Within rev-vdW-DF2, SiH3SiH2 adsorbed on Si-terminated CoSi2(111) precovered with 9.9 Cl per nm² (1.12 nm² cell) (remark: the surface itself rearranges; the layer rearranges into a lower form than its reference; an adsorbed state may be short-lived; the layer has a lower arrangement that the search missed; may include a further rebuilding of the surface) is found to have a net Bader charge on the adsorbate of 0.18 e, a work function change on adsorption of -0.08 eV and a highest harmonic wavenumber of the adsorbate of 2180 cm-1.
An O atom (neighbours Zn at 1.95 Å (which has 4 O), In at 2.16 Å (6 O), In at 2.18 Å (6 O), In at 2.24 Å (5 O)) in amorphous oxide with a metal composition of In:Ga:Zn = 2:1:1 (undefected host, quenched structure no. 6, broadening width 1 eV, energies corrected to reproduce the experimental peak in ZnO) was studied in LAK with a full core hole on r2SCAN geometries (remark: such values missed their lab check; a learned potential made the glass), where its onset of the O K-edge absorption (where the cross-section reaches 0.25 Mb) equals 531.81 eV, its centroid of the O K-edge absorption (over 528 to 548 eV) equals 538.39 eV, its peak energy of the O K-edge absorption (1st of 4 peaks) equals 533.2 eV, its peak energy of the O K-edge absorption (2nd of 4 peaks) equals 536.6 eV, its peak energy of the O K-edge absorption (3rd of 4 peaks) equals 540.4 eV and its peak energy of the O K-edge absorption (4th of 4 peaks) equals 546.5 eV.
A Zr dopant on a Si site complexed with a B dopant on a Si site in α-quartz O$_{2}$Si (minimum-energy configuration at every charge state) was studied in DFT-r2SCAN (remark: not checked against measurements), where its relaxation volume (charge -1, Fermi level at the valence band top) equals 9.4 Å³, its relaxation volume (charge -1, Fermi level at the conduction band bottom) equals -5.5 Å³, its slope of the formation energy with tensile biaxial strain in the (001) plane (charge -1, Fermi level at the valence band top) equals -53 meV/%, its slope of the formation energy with tensile strain under uniaxial stress along [100] (charge -1, Fermi level at the valence band top, minimum over orientations) equals -64 meV/% and its slope of the formation energy with tensile strain under uniaxial stress along [100] (charge -1, Fermi level at the valence band top, maximum over orientations) equals 42 meV/%.
breakdown of Si(CH$_{3}$)$_{3}$(OH) already adsorbed on tungsten (110) into Si(CH$_{3}$)$_{3}$* and OH* was studied in r2SCAN+rVV10//rev-vdW-DF2 (remark: not checked against measurements), where its reaction energy (each species adsorbed separately) equals -0.87 eV.
Within optB88-vdW//rev-vdW-DF2, the reaction Ir(MeCp)(chd)* → Ir(chd)* + (MeCp)* on Ir(111) precovered with 5.6 CO per nm² (1.61 nm² cell, chd: 1,3-cyclohexadiene) (remark: this method puts whole depositions too far uphill; includes a transfer of charge that depends on the cell, and is probably overstated) is found to have a reaction energy (each species adsorbed separately) of -2.45 eV.
Vanadium diffusion via vacancies in Hf [P6$_{3}$/mmc, hexagonal] (occupying the Hf lattice site, associated with a missing Hf atom) was studied in PBEsol on r2SCAN geometries (remark: not checked against measurements), where its migration barrier (within the (001) plane) equals 0.78 eV, its upper bound on the migration barrier (in all three dimensions) equals 0.83 eV, its top of the highest hop in which the guest moves (above the lowest guest-vacancy pair) equals 0.78 eV and its solute-vacancy binding energy (positive if they attract) equals 0.06 eV.
Within r2SCAN+rVV10, zinc blende AlN with Be on 8.33% of the cation sites and Ge on 8.33% of the cation sites (stress-free, one quasi-random Al40Be4Ge4N48 cell) is found to have a mean Bader charge of Al of 2.49 e, a mean Bader charge of Ge of 2.04 e, a mean Bader charge of Be of 1.73 e and a mean Bader charge of N of -2.39 e.
Within TASK, interstitial O near the interface of amorphous HfO2 on monolayer MoS2 (5.5 Å into the amorphous HfO2 from interface 1, bonded to 1 Hf + 1 O at charge +1, bonded to 3 Hf at charge -2) (remark: one site in one model; a metastable level in HSE06; the glass itself may hold the carrier; includes a wider rearrangement of the stack; the defect moves or rebonds away from this site; its depth differs with its charge; the same calculation in HSE06 missed its lab check) is found to have a transition level above valence band of monolayer MoS2 (-1/-2) of 0.54 eV.
Within B3LYP-D4/C-PCM, the first transition state in the aqueous cleavage of the Si-O bond of Si(OH)F2-OH by H2F3⁻ (3 further explicit waters, etchant at 1 mol/L, associative path; at this point: Si-F forms and H transfer) is found to have a Si-O distance (bond to the leaving group) of 1.623 Å, a magnitude of the imaginary frequency of 98 cm-1, a Si-F distance (forming bond) of 2.571 Å and an angle between the forming bond and the bond to the leaving group of 71 degrees.
An In atom (bonded to 5 O; to 6 O without the defect; 2.57 Å from the defect) at an O vacancy (charge 0; the missing O was bonded to 3 In; nearest metals In at 1.6 Å, In at 2.2 Å, In at 2.6 Å, In at 2.8 Å and Ga at 3.0 Å) in a-In-Ga-O (cation ratio In:Ga = 3:1) was studied in DFT-r2SCAN (remark: not checked against measurements; a learned potential made the glass; with the core hole its sign may differ), where its initial-state In 1s binding-energy shift (relative to its element's mean in the defect-free film) equals 0.55 eV and its initial-state In 1s binding-energy shift (relative to the same atom without the defect) equals 0.38 eV.
Within ωB97X-D3(BJ), the reactant complex of the gas-phase abstraction Si(OCH3)4 + Br → Si(OCH2)(OCH3)3 + HBr (doublet) is found to have an entropy at 298 K and 1 bar relative to the separated reactants of -104.2 J/(mol K), a O-Br distance (additional bond between the two reactants) of 2.59 Å, a O-Br Mayer bond order (additional bond between the two reactants) of 0.16, a total Hirshfeld charge on the first reactant's atoms of 0.05 e and a net spin population on the first reactant's atoms of 0.14.
Within RPBE-D3//r2SCAN+rVV10, Ti(OiPr)4 adsorbed on fluorinated bixbyite Y2O3(111), with 3.1 bridging F per nm² (molecularly adsorbed at 0.52 per nm²) (remark: not checked against measurements) is found to have an adsorption energy (negative if bound) of -2.50 eV.
Within optB88-vdW//rev-vdW-DF2, the Rh(acac)3* → Rh(CH$_{3}$C(O)CHC(CH$_{2}$)O)(acac)2* + H* step on rhodium (211) bearing 5.6 adsorbed NH per nm² (1.78 nm² cell, acac: acetylacetonate) (remark: the same calculation in rev-vdW-DF2 missed its lab check on clean surfaces' barriers; it binds differently on the clean surface) is found to have an energy of the transition state less that on the clean surface, both relative to the gas of 1.41 eV.
Within DFT-HSE06, a single Al atom adsorbed on free-standing puckered GeS monolayer (remark: the same atoms are lower as another defect; not checked against measurements) is found to have a formation energy when neutral (from fcc Al) of 1.78 eV.
Hf(CH$_{3}$)* + H* -> Hf* + CH$_{4}$* on HfN(100) (Hf/N termination) was studied in optB88-vdW//rev-vdW-DF2 (remark: the same calculation in rev-vdW-DF2 missed its lab check; the saddle is only one stage's, and another may be higher; a lower minimum lies just before the saddle; DFT didn't follow the whole path), where its activation barrier from the separately adsorbed reactants equals 1.28 eV.
Within HSE06 on r2SCAN geometries, an O atom (bonded to 3 In and 1 Zn; 3.34 Å from the defect) at interstitial H (charge -1; as a hydroxyl; nearest metals Zn at 2.4 Å, In at 2.5 Å, Zn at 2.6 Å, In at 2.8 Å and In at 3.1 Å) in a-In-Zn-O (cation ratio In:Zn = 2:1) (remark: such values missed their lab check; a learned potential made the glass; metals trap two of the electrons, and in HSE06 such forms are almost never as stable as charge +1; includes a lasting rearrangement of the glass) is found to have a quadrupole coupling C_Q of ¹⁷O of -2.15 MHz.
Within RPBE, HfSi$_{2}$ [Cmcm, orthorhombic] (C49 (axes c < a < b), (100)-plane shear along [001], relaxed shear with all other stresses zero) (remark: not checked against measurements; in r2SCAN an instability sets in before the peak) is found to have an engineering shear strain at the peak stress of 24.5 %.
Diffusion of interstitial Os in CNTi$_{2}$ [I4$_{1}$/amd, tetragonal] (alloy with an ordered atomic arrangement) was studied in optB86b-vdW on r2SCAN geometries (remark: not checked against measurements), where its migration barrier (along [100]) equals 0.95 eV, its migration barrier (in all three dimensions) equals 1.23 eV and its solution energy at the highest saddle (against bulk Os) equals 10.88 eV.
An O atom (bonded to 3 Ga at 1.86 to 1.92 Å) in amorphous oxide with a metal composition of In:Ga:Zn = 1:2:1 (pristine, quenched model 6) was studied in HSE06 on r2SCAN geometries (remark: such values missed their lab check; a learned potential made the glass), where its quadrupole coupling C_Q of ¹⁷O equals 6.33 MHz.
Within DFT-r2SCAN, an O atom (bonded to 2 In, 1 Ga and 1 Zn; 2.82 Å from the defect) at an O vacancy with one H 2.4 Å away (charge -1; as H on metal; the missing O was bonded to 2 In, 1 Ga and 1 Zn; the metals nearest to the vacant site are In at 1.7 Å, Ga at 1.9 Å, Zn at 2.3 Å, In at 2.6 Å and Zn at 3.4 Å) in amorphous oxide with a metal composition of In:Ga:Zn = 1:3:6 (remark: such values missed their lab check; a learned potential made the glass; it may ionize in a larger cell; metals trap two of the electrons, and in HSE06 such forms are almost never as stable as charge +1) is found to have a quadrupole coupling C_Q of ¹⁷O of -2.06 MHz and a field-gradient asymmetry η of 0.83.
gaseous MgCp2(OH2) (name: aquabis(cyclopentadienyl)magnesium) was studied in binary-encounter-Bethe (BEB) theory on Hartree-Fock orbitals with an ωB97M-V threshold (remark: not checked against measurements), where its electron energy at the peak of the ionization cross section equals 71 eV.
[NbOBr(OH)$_{2}$(H$_{2}$O)$_{2}$]⁰(aq) (distorted octahedral structure, 2S + 1 = 1) was studied in B3LYP-D4/C-PCM with no outer waters, where its bond length from Nb to Br equals 2.672 Å, its bond length from Nb to oxo equals 1.724 Å, its shortest bond length from Nb to hydroxide equals 1.925 Å, its longest bond length from Nb to hydroxide equals 1.939 Å, its shortest bond length from Nb to water equals 2.281 Å and its longest bond length from Nb to water equals 2.427 Å.
outward N diffusion at Cu(110) (1.8 nitrogen atoms per square nanometer, reaching the best surface site from the best buried site no deeper than 2.15 Å) was studied in BEEF-vdW on rescaled rev-vdW-DF2 geometries (remark: the same calculation in rev-vdW-DF2 missed its lab check; a host atom moved far off its site), where its overall barrier (without zero-point energy) equals 0.05 eV.
Within DFT-PBEsol, the band of the scissor of SH2 bonded to Zn (the higher in wavenumber of 2 such; one mode per cell) at the reacting site after the step S-H* + SiMe3(NMe2) → S-SiMe3* + HNMe2 on zinc-blende ZnS(110), with one H2S for each top Zn, a third of them split into SH and H (1.2 nm² cell) (remark: not checked against measurements; the product may have lower forms) is found to have an infrared intensity (per cell, field normal to the surface) of 0.4 km/mol.
Within r2SCAN+rVV10 with HSE06 band edges, Rh on Ga's site in zinc-blende GaSb [F-43m] (remark: an unsure finite-size correction; spin-orbit coupling matters here, and is left out; less sure for a partly filled d or f shell; a lower state may be missing) is found to have a transition level above valence band (0/-1) of 0.57 eV and a transition level below conduction band (0/-1) of 0.31 eV.
Within r2SCAN-D4/SMD//B3LYP-D4, the aqueous cleavage of the Si-N bond of Si(NH2)2(OH)-NHSiH3 (a cluster model of silicon nitride) by OH⁻ (4 further explicit waters, etchant at 1 mol/L, associative path) (remark: this method missed its lab check; the change with temperature is unreliable; ωB97M-V's Si-N barriers are far below those from measured etch rates) is found to have a log10 of the Eyring rate per bond in s⁻¹ (80 °C, 1 mol/L of etchant) of 4.4.
Within HSE06 on r2SCAN+rVV10 geometries, monoclinic (P21/c) Hf0.5Zr0.5O2 with Y on 12.5% of the cation sites and Mo on 6.25% of the cation sites (stress-free, one quasi-random Hf13Zr13Y4Mo2O64 cell) (remark: not checked against measurements) is found to have an energy relative to the polar Pca21 phase of -42.4 meV per formula unit.
A surface Pt atom (bonded to H and 9 Pt, and to Si of the adsorbate; 0.2 Å above the adsorbate-free surface's top heavy atom) beside reacted SiHMe3 (split into C3H9Si (on Pt) and H (on Pt)) on bare Pt(111) (coverage 0.94 per nm²) was studied in r2SCAN on r2SCAN+rVV10 geometries (remark: other products may be lower), where its Bader charge of Pt (ground state) equals -0.47 e and its Bader charge of Pt (with the core hole, counting its charge) equals -0.34 e.
Within HSE06-D3(BJ)//r2SCAN+rVV10, the etch step (*Ge)2(*GeH)Si(OH) + HBr(g) → (*Ge)(*GeH)SiBr(OH) + *GeH (HBr breaking the Si-Ge back bond) on dimerized Si$_{0.5}$Ge$_{0.5}$(100) with OH at the Si end and H at the Ge end of each dimer, on alternating sides of the row (reacting Si: initial d(Si-O) = 1.66 Å, d(Si-Ge) = 2.39, 2.39, 2.46 Å, 2.39 Å bond broken, 1.22 nm² supercell) (remark: r2SCAN+rVV10 missed its lab check on barriers; one random arrangement of the alloy) is found to have an activation barrier (from the adsorbed state) of 0.85 eV, a transition-state energy (relative to the separated reactants) of 0.33 eV, a reverse barrier of 0.55 eV and an overall barrier (largest rise from any state to a later one) of 0.85 eV.
C on O's site with added H near the interface of amorphous HfO2 on amorphous InGaZnO4 (3.1 Å into the amorphous InGaZnO4 from interface 1) was studied in DFT-HSE06 (remark: one site in one model; a metastable level; the glass itself may hold the carrier; the passivant doesn't stay bonded at the defect; includes a wider rearrangement of the stack; its depth differs with its charge; this method missed its lab check), where its transition level above valence band of amorphous InGaZnO4 (+4/+3) equals 2.38 eV and its transition level above valence band of amorphous InGaZnO4 (0/-1) equals 2.16 eV.
Within r2SCAN+rVV10, a freestanding (100)-oriented Hf$_{0.5}$Zr$_{0.5}$O$_{2}$ thin film 6 cation layers thick, cut from the ferroelectric orthorhombic Pca2_1 phase (polar along c, Hf and Zr alternating plane by plane, 1×2 supercell, clean, 1 Zn replacing Hf and 1 missing O per 51 Å² cell, dopants placed in the subsurface cation layer of the face that had the lower vacuum level prior to doping) (remark: this method missed its lab check; the doped film is only metastable with the dopants in the middle; includes a rearrangement of a face with the dopants in the middle) is found to have a segregation energy from the film's middle (negative if favorable) of -0.536 eV per Zn.
Within HSE06 on r2SCAN geometries, an O atom (bonded to 2 Ga and 1 Zn; 2.64 Å from the defect) at an O vacancy holding one H (charge -1; as H on metal; the missing O was bonded to 1 In, 1 Ga and 2 Zn; nearest metals Ga at 1.8 Å, Zn at 1.8 Å, In at 2.4 Å, Zn at 2.4 Å and Ga at 2.6 Å) in amorphous In-Ga-Zn oxide (In:Ga:Zn = 3:2:1) (remark: such values missed their lab check; a learned potential made the glass; it may ionize in a larger cell; metals trap two of the electrons, and in HSE06 such forms are almost never as stable as charge +1) is found to have a quadrupole coupling C_Q of ¹⁷O of 5.23 MHz.